DFT results

Q: What does r2SCAN meta-GGA give for ThPo (Pm-3m)?
A: The phonon-limited resistivity at 300 K along the best direction in r2SCAN is 9.95 μΩ cm, the ratio of the highest to the lowest resistivity by direction in r2SCAN is 1, the phonon-limited resistivity at 77 K by Ziman's formula in r2SCAN is 2.08 μΩ cm, the rise of the phonon-limited resistivity with temperature at 300 K in r2SCAN is 0.343 % per K, the Drude lifetime of the electrons at 300 K in r2SCAN is 29.9 fs and the plasma energy in r2SCAN is 4.06 eV.